Au$_{3}$Ag$_{3}$In$_{2}$ in Pmmm
functional: HSE06 hybrid DFT
density of states within about 0.4 eV of the Fermi level: 0.237 states/eV per atom

Mo6GaSi in Pm-3, Nb substituting for Mo, 1 in 24
functional: r2SCAN meta-GGA
density of states within about 0.4 eV of the Fermi level: 0.439 states/eV per atom

B2 cobalt monosilicide, Nb$_{\mathrm{Co}}$, Nb doping level: 12.5%
functional: r2SCAN meta-GGA
density of states within about 0.4 eV of the Fermi level: 0.405 states/eV per atom
spin polarisation near the Fermi level: -2.80 %

Zr5Si3 in Fmmm, Ga substituting for Si (9-fold site), 1 in 12
functional: HSEsol
density of states within about 0.4 eV of the Fermi level: 0.688 states/eV per atom

Zr$_{2}$AuAl$_{2}$ in C2/m, Pd$_{\mathrm{Au}}$, Pd doping level: 16.7%
functional: GGA-PBEsol
density of states within about 0.4 eV of the Fermi level: 0.654 states/eV per atom

BaPdCu$_{5}$P$_{2}$ in P4/mmm, neutral P$_{\mathrm{Pd}}$, 36-atom supercell
functional: HSE06 hybrid DFT
density of states within about 0.4 eV of the Fermi level: 0.238 states/eV per atom

Nb$_{4}$GeC$_{2}$Sb in P$\bar{6}$m2
functional: mBEEF
density of states within about 0.4 eV of the Fermi level: 0.445 states/eV per atom

CuTi$_{2}$Bi$_{3}$ in P$\bar{4}$m2
functional: BLYP
density of states within about 0.4 eV of the Fermi level: 0.790 states/eV per atom

WIr$_{2}$Co in Amm2, neutral v$_{\mathrm{W}}$ (site 2 of 2), 32-atom supercell
functional: GGA-PBEsol
density of states within about 0.4 eV of the Fermi level: 0.791 states/eV per atom
spin polarisation near the Fermi level: 1.12 %
largest spin moment on one atom: 0.418 μB

CoPdSi$_{4}$ in R$\bar{3}$m
functional: HSE06 hybrid DFT
density of states within about 0.4 eV of the Fermi level: 0.151 states/eV per atom

A15 Nb$_{3}$Au, Mo$_{\mathrm{Au}}$, substituted fraction x = 1/8
functional: HSE12s
density of states within about 0.4 eV of the Fermi level: 0.922 states/eV per atom

Cu$_{6}$InSn in P$\bar{6}$m2, Ni$_{\mathrm{Cu}}$ (site 2 of 2), substituted fraction x = 1/18
functional: r2SCAN+SOC
remark: doubtful
density of states within about 0.4 eV of the Fermi level: 0.295 states/eV per atom

Ti$_{2}$InS in R3m
functional: TM
density of states within about 0.4 eV of the Fermi level: 0.721 states/eV per atom

Zr$_{3}$NiCu$_{2}$Al$_{3}$ in P31m, Fe$_{\mathrm{Cu}}$, substituted fraction x = 1/6
functional: HSE06 hybrid DFT
density of states within about 0.4 eV of the Fermi level: 0.412 states/eV per atom

SrFeRhAs$_{2}$ in I$\bar{4}$m2
functional: r2SCAN meta-GGA
density of states within about 0.4 eV of the Fermi level: 0.463 states/eV per atom

NiAs-type titanium monoselenide in P6$_{3}$/mmc
functional: DFT-LDA
density of states within about 0.4 eV of the Fermi level: 0.719 states/eV per atom

Zr2Ti3N5 in Immm, neutral Ti vacancy (site 1 of 2), 50-atom cell
functional: HSE06 hybrid DFT
density of states within about 0.4 eV of the Fermi level: 0.303 states/eV per atom

ZrScPd16 in C2/m
functional: r2SCAN meta-GGA
density of states within about 0.4 eV of the Fermi level: 0.884 states/eV per atom
energy of mixing from ScPd8 and ZrPd8 in the I4/mmm structure: -0.159 meV/atom

Sr$_{2}$Cu$_{3}$Al$_{6}$ in P31m, neutral N$_{\mathrm{i}}$, 33-atom supercell
functional: r2SCAN+rVV10
density of states within about 0.4 eV of the Fermi level: 0.395 states/eV per atom

Nb$_{4}$VSi$_{3}$ in C2/c
functional: BEEF-vdW
density of states within about 0.4 eV of the Fermi level: 0.625 states/eV per atom

IrAl3 in P63/mmc, Li substituting for Ir, 25% Li
functional: MS2
density of states within about 0.4 eV of the Fermi level: 0.306 states/eV per atom

Y8CTe3S3 in R-3m, neutral Y vacancy (3-fold site), 30-atom cell
functional: HSE06 hybrid DFT
density of states within about 0.4 eV of the Fermi level: 0.440 states/eV per atom

Sc$_{4}$IrCo$_{2}$ in R$\bar{3}$m, neutral Ir$_{\mathrm{Sc}}$ (11-fold site), 28-atom supercell
functional: TM
density of states within about 0.4 eV of the Fermi level: 0.661 states/eV per atom

Zr$_{4}$NbCN$_{4}$ in Cm, neutral N$_{\mathrm{i}}$, 30-atom supercell
functional: HSE06 hybrid DFT
density of states within about 0.4 eV of the Fermi level: 0.257 states/eV per atom

W$_{3}$SnS$_{7}$Se in P3m1, Bi$_{\mathrm{S}}$ (site 7 of 7), substituted fraction x = 1/21
functional: rVV10
density of states within about 0.4 eV of the Fermi level: 0.231 states/eV per atom

La$_{2}$AgGa$_{2}$ in C2/m
functional: HISS
density of states within about 0.4 eV of the Fermi level: 0.558 states/eV per atom

Ti$_{5}$Ge$_{3}$ in Fmmm, neutral H$_{\mathrm{i}}$, 32-atom supercell
functional: vdW-DF-C09
density of states within about 0.4 eV of the Fermi level: 1.002 states/eV per atom

LaYCo2 in Amm2, neutral Co interstitial, 28-atom cell
functional: r2SCAN meta-GGA
density of states within about 0.4 eV of the Fermi level: 0.877 states/eV per atom
spin polarisation near the Fermi level: -18.94 %
net spin moment of the cell: 11.02 μB
largest spin moment on one atom: 1.586 μB

Pd3Au7 in C2/m, neutral Au-on-Pd antisite (next to 10 Au and 2 Pd), 30-atom cell
functional: HSE06 hybrid DFT
density of states within about 0.4 eV of the Fermi level: 0.256 states/eV per atom

Cu$_{6}$Zn in R$\bar{3}$, Hg$_{\mathrm{Zn}}$, substituted fraction x = 1/4
functional: HSE06 hybrid DFT
density of states within about 0.4 eV of the Fermi level: 0.234 states/eV per atom

W$_{4}$Mo$_{5}$ in I4/mmm, W-site vanadium, V doping level: 12.5%
functional: HSE06 hybrid DFT
density of states within about 0.4 eV of the Fermi level: 0.409 states/eV per atom

Mg$_{2}$Pt$_{4}$Al$_{3}$Ga in Pmm2
functional: GGA-PBEsol
density of states within about 0.4 eV of the Fermi level: 0.387 states/eV per atom
energy of mixing from MgPt2Ga2 and MgPt2Al2 in the Pmmn structure: -1.802 meV/atom